First-principles data

According to r2SCAN, CuTeSe in P213 has a lattice constant a of 6.397 Å.